Calculated properties

* orthorhombic calcium dioxide (CaO<sub>2</sub>) [No. 19]: an optimally tuned hybrid computed band gap E<sub>g</sub> 7.29 eV